Simulation summary

We ran a collision-limit estimate on r2SCAN-D4//PBE0-D3(BJ) on the gas-phase reaction ZrH(OMe)3 → ZrH(OMe)2 + OMe (remark: not checked against measurements) and found that its upper limit of log10 k∞ (k∞ in s⁻¹) at 200 °C is -33.0, its upper limit of log10 k∞ (k∞ in s⁻¹) at 300 °C is -23.8 and its upper limit of log10 k∞ (k∞ in s⁻¹) at 400 °C is -17.4.